DFT results

gaseous Ta(OH) (name: hydroxotantalum) was studied in ωB97M-V//ωB97X-D3(BJ), where its Ta 5d character of the excess-electron orbital in the relaxed anion equals 82 %, its fraction of the relaxed anion's excess-electron orbital outside the occupied free-atom shells equals 14 % and its r.m.s. radius of the attached electron's orbital in the geometry-optimised anion equals 1.7 Å.

a substrate-free film of 12 cation planes cut parallel to (100) from a halite-type MgO crystal (Fm-3m) (adsorbate-free) was studied in r2SCAN+rVV10 (remark: not checked against measurements; the k-mesh can miss a band edge), where its bulk-referenced electron affinity (average of the two surfaces) equals -0.30 eV.

Within DFT-HSE06, wz-AlN:Zn,Si with 25% Zn and 25% Si as percentages of all cation sites (cell and ions relaxed to zero stress, single Al24Zn12Si12N48 SQS cell) is found to have a basal-plane static dielectric constant at fixed strain of 8.81 and a static dielectric tensor component ε33 at fixed strain of 9.79.

Within HISS + one-dimensional multiphonon theory with HSE06 coupling, V(C) in cubic diamond (C) (total magnetic moment 0 μB for q = +2 and 1 μB for q = +1) (remark: such values missed their lab check badly, and real capture can be far faster) is found to have a hole-capture cross section of the +1 charge state at 300 K, direct multiphonon process of 2.4e-19 cm².

the fifth intermediate in the aqueous cleavage of the Si-N bond of Si(NH2)2F-NHSiH3 (a cluster model of silicon nitride) by H3PO4 with H3O⁺ (3 further explicit waters, etchant at 1 mol/L, its parts already together, associative path; at this point: adduct) was studied in B3LYP-D4/C-PCM, where its Si–N distance to the leaving group equals 1.941 Å.

Ta_Mo + H adatom pair in a suspended 2H-MoTe2 monolayer was studied in dielectric-dependent range-separated hybrid r2SCAN (remark: a charge is only barely stable), where its most stable charge state for EF at midgap equals 0.00 e, its most positive stable charge state equals 1 e and its stable charge state, min. equals -1 e.

Within rev-vdW-DF2 on r2SCAN+rVV10 geometries, one Hf atom on a free-standing 1H-MoSe2 sheet with an isolated Mo vacancy (remark: the same calculation in r2SCAN+rVV10 missed its lab check) is found to have a binding strength at the deepest site, measured from the isolated atom (positive if bound) of 12.66 eV, a penetration transition-state energy vs. free atom of -6.23 eV, a most favorable site energy, adatom on the perfect sheet as reference of -10.55 eV and a transition-state energy of through-layer migration, adatom on the pristine layer as reference of -4.13 eV.

A Zn atom (bonded to 4 O; 2.58 Å from the defect) at interstitial H (charge +1; as a hydroxyl; nearest metals Ga at 2.3 Å, Ga at 2.4 Å, Zn at 2.6 Å, Zn at 2.6 Å and Ga at 2.9 Å) in InGaZnO4 in the amorphous state was studied in DFT-r2SCAN (remark: such values missed their lab check; a learned potential made the glass; the sign means little, as η is near 1), where its zinc-67 quadrupolar coupling C_Q equals 18.9 MHz and its η (EFG) equals 0.91.

Within harmonic transition-state theory on optB88-vdW//rev-vdW-DF2, the reaction Si3H8* + Cl* → SiH3SiH2SiH2* + HCl* on Si-terminated Mo3Si(110) (remark: the same calculation in rev-vdW-DF2 missed its lab check on barriers) is found to have a log10(kf/s⁻¹) at 200 °C, per site at unit coverages of 0.9, a log10(kf/s⁻¹) at 300 °C, per site at unit coverages of 3.0 and a log10(kf/s⁻¹) at 400 °C, per site at unit coverages of 4.5.

the protolytic cleavage of a ligand from RhCl(CO)2 by (CH3)2NNH2 yielding Rh(CH3N(CH3)NH)(CO)2 and HCl in the gas phase was studied in ωB97M-V//ωB97X-D3(BJ) (remark: this method missed its lab check on transition metals' reaction enthalpies), where its 298 K reaction enthalpy equals -12.0 kJ mol⁻¹, its Gibbs free energy of reaction at 100 °C and 1 bar equals 4.2 kJ mol⁻¹, its Gibbs free energy of reaction at 200 °C and 1 bar equals 8.8 kJ mol⁻¹, its Gibbs free energy of reaction at 300 °C and 1 bar equals 13.3 kJ mol⁻¹ and its Gibbs free energy of reaction at 400 °C and 1 bar equals 17.7 kJ mol⁻¹.

Within HSE06 on r2SCAN+rVV10 geometries, polar orthorhombic (Pca21) Hf0.5Zr0.5O2 with N on 3.12% of the anion sites and compensating vacancies on 1.56% of the O sites (stress-free, one quasi-random Hf16Zr16O61N2 cell) (remark: not checked against measurements) is found to have a calculated energy gap (counting any defect levels) of 4.7 eV.

the gas-phase reaction SnHEt3 → SnHEt2 + Et was studied in a collision-limit estimate on r2SCAN-D4//PBE0-D3(BJ) (remark: not checked against measurements), where its log10 of the upper limit to the high-pressure-limit rate constant (s⁻¹) at 200 °C equals -6.4, its log10 of the upper limit to the high-pressure-limit rate constant (s⁻¹) at 300 °C equals -1.7 and its log10 of the upper limit to the high-pressure-limit rate constant (s⁻¹) at 400 °C equals 1.5.

gas-phase NH2⁺ formation via e⁻ + MoF3(NH2) → MoF3 + NH2⁺ + 2e⁻ was studied in CCSD(T)//ωB97X-D3(BJ) (remark: not checked against measurements), where its thermodynamic energy threshold E_thr at 0 K equals 14.00 eV.

The reaction EtI → I* + C2H5* (EtI = iodoethane) on amorphous Al2O3 with 7.2 OH per nm² (1.11 nm² cell, gas at 10 Pa) was studied in transition-state theory on ωB97M-V//r2SCAN+rVV10 (remark: r2SCAN+rVV10 missed its lab check on sticking probabilities; one patch of a glass that a learned potential made; other bonds change too; the product can fall back, so it assumes a further step that takes 1 s; the slab has a lower form; with estimated vibrations), where its log10(net TOF / s⁻¹) at 150 °C, without competing reactions equals -10.6, its log10(net TOF / s⁻¹) at 250 °C, without competing reactions equals -9.9, its log10(net TOF / s⁻¹) at 350 °C, without competing reactions equals -10.5 and its log10(net TOF / s⁻¹) at 450 °C, without competing reactions equals -10.9.

Within HSE06 ΔSCF on r2SCAN geometries, an In atom (neighbours O at 2.17, 2.20, 2.24, 2.26, 2.27 and 2.33 Å; nearest metal Ga at 2.94 Å; 1.98 Å from the defect) at an O vacancy (charge +2; the missing O was bonded to 4 In; nearest metals In at 2.0 Å, In at 2.2 Å, In at 2.3 Å, In at 3.0 Å and Ga at 3.2 Å) in amorphous indium-gallium oxide (3:1 In:Ga) (remark: not checked against measurements; a learned potential made the glass; without the cell's charged background, about 0.2 eV higher per unit of positive charge) is found to have an In 3d XPS binding energy shift vs. the mean over In atoms in the defect-free film of 0.78 eV.

Within LC-ωPBE-D3(BJ)/SMD//B3LYP-D4 with no outer waters, the aqueous conversion of [In(C6H6O7)(H2O)4]⁺ (pentagonal bipyramidal, singlet, ligand bound by 1 alcohol OH and 2 carboxyl O, protonated at carboxyl O and coordinated alcohol O) to [In(C6H6O7)(H2O)6]⁺ (pentagonal bipyramidal, singlet, ligand bound by 1 carboxyl O, protonated at alcohol O and carboxyl O) (balanced by liquid water; ligand, in any protonation state: citrate) (remark: not checked against measurements) is found to have a Gibbs energy change under standard-state conditions at 25 °C of 28.2 kJ mol⁻¹.

Rh(C2H4)* on Rh(211) was studied in RPBE//rev-vdW-DF2 (remark: the same calculation in rev-vdW-DF2 missed its lab check), where its E_f [reference phases: Rh(s), CH4(g), H2(g)] equals 1.73 eV.

Within r2SCAN+rVV10, the reaction PH3(g) → PH2* + H* (dissociative adsorption) at the two atoms of one dimer (bare Si and bare Si) on clean Si(001)-2×1 (2.36 nm² cell) (remark: not checked against measurements) is found to have an adsorption energy before reaction (negative if bound) of -1.30 eV and an energy change on going from the separated reactants to the product of -2.39 eV.

a ferromagnetic Ni(111) slab with one I-for-Ni substitution 2.0 Å below the surface was studied in RPBE on rescaled rev-vdW-DF2 geometries (remark: the same calculation in rev-vdW-DF2 missed its lab check on pure metals), where its E_sub (I from HI(g) − ½ H2(g), Ni to FM bulk Ni) equals 2.84 eV and its impurity segregation energy, E(this site) − E(same site type 4.0 Å deep) equals 0.06 eV.

A Cl atom (bonded to Zr, and to Hf of the surface; Cl-Zr 2.66 Å, Cl-surface Hf 2.68 Å) of intact adsorbed ZrCl4 on amorphous HfO2 with 6.7 OH per nm² (coverage 0.84 per nm²) was studied in PBEsol ΔSCF on r2SCAN+rVV10 geometries (remark: not checked against measurements; one small patch, and a learned potential made the glass; a bond of the surface opens), where its EB(Cl 2p3/2) − EB(Cl 2p3/2, Cl bonded to Zr in ZrCl4 gas) equals -2.96 eV.

Within PBE0-D3(BJ), the gas-phase reaction cyclo[CHCHCHCHCHCHCHCH] → cyclo[CCHCHCCHCHCHCH] + H2 (remark: the same calculation in ωB97M-V missed its lab check on main-group barriers) is found to have an enthalpy barrier at 298 K for one step of 454.6 kJ mol⁻¹ and an entropy of activation at 298 K and 1 bar for a single step of 3 J/(mol K).

the nucleophilic cleavage by F⁻ of the Si–N bond in the Si(NH2)2F-NH2 cluster model of Si3N4 in aqueous media (3 extra explicit H2O, [etchant] = 1 M, associative pathway) was studied in r2SCAN-D4/SMD//B3LYP-D4 (remark: this method missed its lab check), where its free energy of the pre-reaction complex with respect to the isolated reactants at 25 °C equals 29.0 kJ mol⁻¹, its first transition-state free energy referenced to the reactants at infinite separation (silicon–oxygen bond formation, 25 °C) equals 60.4 kJ mol⁻¹, its ΔG of the first intermediate (adduct) vs. separated reactants at 25 °C equals 45.4 kJ mol⁻¹, its TS2 free energy vs. free reactants (2 H transfers, 25 °C) equals 53.8 kJ mol⁻¹, its relative free energy at 25 °C of the adduct formed as the second intermediate, with the sum of the isolated reactants set to zero equals -16.8 kJ mol⁻¹ and its Gibbs free energy of the third intermediate (adduct) relative to the separated reactants at 25 °C equals -13.0 kJ mol⁻¹.

The reaction O(g) → O(surface) on Cl-terminated Si0.5Ge0.5(100)-(2×1) (one Cl per dimer atom) after adsorption of 19.6 O atoms/nm² (periodic surface cell, 1.23 nm² in area) was studied in RPBE//r2SCAN+rVV10 (remark: r2SCAN+rVV10 missed its lab check on metals; a rebuilt layer, which a real surface needn't reach; one random arrangement of the alloy), where its mean differential reaction energy over the range from zero to this coverage equals -6.21 eV.

Within r2SCAN-D4/SMD//B3LYP-D4, Si-O bond cleavage in Si(OH)3-OB(OH)2 (a borosilicate glass cluster model) by HF with H3O⁺ in aqueous solution (3 additional explicit water molecules, 1 M preassociated etchant, associative pathway) (remark: this method missed its lab check) is found to have a free energy of the pre-reaction complex with respect to the isolated reactants at 25 °C of 14.8 kJ mol⁻¹, a free energy of TS1 with respect to the isolated reactants at 25 °C (Si–F formation with 2 H transfers) of 53.3 kJ mol⁻¹, a G(adduct intermediate) − G(separated reactants) at 25 °C of 22.3 kJ mol⁻¹, a free energy at 25 °C of the transition state TS2 for Si–O cleavage with 2-fold H transfer relative to the reactants at infinite separation of 36.7 kJ mol⁻¹ and a relative Gibbs energy of the post-reaction complex (25 °C, separated reactants as zero) of 3.4 kJ mol⁻¹.